r2SCAN meta-GGA gives the 193Ir Mössbauer spectrum of Y4Ir3Cu [P4/mmm] a ⟨δ⟩ relative to Ir metal of 1.62 mm/s.

r2SCAN meta-GGA predicts that SrNi3In2 [P6/mmm] has a Ni quadrupolar coupling magnitude of 0.501 MHz, a highest ν_NQR(Ni) of 0.250 MHz, a principal EFG component Vzz at the In site of -12.7 ×10²¹ V/m², a (Vxx − Vyy)/Vzz at the In site of 0.00, an In quadrupolar coupling magnitude of 237 MHz and a highest ν_NQR(In) of 39.5 MHz.

r2SCAN+U+rVV10 gives MnCdGeCl6 [No. 102] a Mn–Cl nearest-neighbor distance of 2.53 angstrom, a Cd–Cl nearest-neighbor distance of 2.62 angstrom and a Ge–Cl nearest-neighbor distance of 2.64 angstrom.

r2SCAN meta-GGA predicts that MnFe2Sb [No. 225] has a CIE L* of 77, an a* coordinate in CIELAB color space of -2, a b* of 2 and a CIELAB chroma of 3.

r2SCAN meta-GGA predicts that SrCd2Ge2 [I4/mmm] has a partial DOS of Sr 4d states at EF per eV and Sr atom of 0.55, a partial DOS of Cd 4d states at EF per eV and Cd atom of 0.013, a partial DOS of Ge 4s states at EF per eV and Ge atom of 0.11 and a partial DOS of Ge 4p states at EF per eV and Ge atom of 0.39.

r2SCAN+rVV10 gives Cs2BaPb2S4 [C2/m] a principal EFG component Vzz at the Cs site of -6.20 ×10²¹ V/m², a (Vxx − Vyy)/Vzz at the Cs site of 0.55, a Cs quadrupolar coupling magnitude of 0.514 MHz, a highest ν_NQR(Cs) of 0.107 MHz, a principal EFG component Vzz at the Ba site of -7.33 ×10²¹ V/m² and a (Vxx − Vyy)/Vzz at the Ba site of 0.06.

r2SCAN meta-GGA predicts that Au2Cu4Ni [No. 139] has an interband ε2 at 3 eV of 7.8 and an interband ε2 at 5 eV of 4.9.

r2SCAN meta-GGA gives Ba3CdRu2O9 [P63/mmc] a principal EFG component Vzz at the Cd site of 0.036 ×10²¹ V/m², a (Vxx − Vyy)/Vzz at the Cd site of 0.00, a principal EFG component Vzz at the Ru site of -0.081 ×10²¹ V/m², a (Vxx − Vyy)/Vzz at the Ru site of 0.00, a Ru quadrupolar coupling magnitude of 0.901 MHz and a highest ν_NQR(Ru) of 0.270 MHz.

r2SCAN meta-GGA predicts that InScCa [No. 194] has an interband ε2 at 0.5 eV of 15, an interband ε2 at 0.75 eV of 27, an interband ε2 at 1 eV of 35, an interband ε2 at 1.25 eV of 51, an interband ε2 at 1.5 eV of 30 and an interband ε2 at 2 eV of 17.

r2SCAN+rVV10 gives IrPt3Te8 [No. 12] an absorption cross section per particle volume (C_abs/V) for a small sphere immersed in water, 400 to 700 nm of 14 μm²/μm³ and an absorption cross section per particle volume (C_abs/V) for a small sphere immersed in water, 700 to 1350 nm of 3.9 μm²/μm³.

r2SCAN meta-GGA gives CuHo2B4O10 [No. 14] an electron band mass of 18.00 m0.

r2SCAN shifted to the HSE06 gap predicts that RbHgPd2F8 [P-1] has a n at 589 nm along the indicatrix axis 8° from the crystallographic c axis of 1.22, a n(589 nm) at 34° from the a axis of 1.71 and a refractive index for 589 nm light polarised at an angle of 42° to the b-axis of 1.89.

r2SCAN+U+rVV10 gives Mn3K6Br14 [No. 143] a ΔHf of -1.50 eV per atom.

r2SCAN meta-GGA predicts that La2Ir3AgAs4 [P-4m2] has an average net Bader charge per La atom of 1.63 e, an average net Bader charge per Ir atom of -0.78 e, an average net Bader charge per Ag atom of -0.02 e and an average net Bader charge per As atom of -0.22 e.

r2SCAN shifted to the HSE06 gap gives TaTiSbO6 [No. 163] a refractive index extrapolated to infinite wavelength of 2.49, an ion-clamped dielectric constant of 6.20, a real refractive index (589 nm) of 2.71, a zero-frequency electronic birefringence Δn(0) of 0.037, an optical anisotropy Δn (589 nm) of 0.049 and an optical absorption edge at 1 μm⁻¹ (direct transitions only) of 2.28 eV.

r2SCAN meta-GGA gives Rh3Sr3As2 [No. 62] a principal EFG component Vzz at the As site of -3.93 ×10²¹ V/m², a (Vxx − Vyy)/Vzz at the As site of 0.47, an As quadrupolar coupling magnitude of 29.6 MHz and a highest ν_NQR(As) of 15.3 MHz.